Simulation summary

Compound	Symmetry	Functional	Remark	Result
AgSnSeF	P4/nmm	HSE	doubtful: it includes the strain energy of another functional's geometry	heat of formation -1.0 eV/atom
barium scandium oxide (Ba3Sc4O9)	R-3	HSE	-	calculated minimum direct band gap 5.343 eV